| Compound | System | Theory | r_min(Cu–Sb), charge state q = +1 [Å] |
|---|---|---|---|
| indium antimonide (InSb) | interstitial copper (Cu_i) | DD-RSH-CAM | 2.69 |